{"compound": "RaPbO₃", "space_group": "Imma, orthorhombic", "method": "r2SCAN", "total magnetic moment per atom [μB/atom]": 0.00}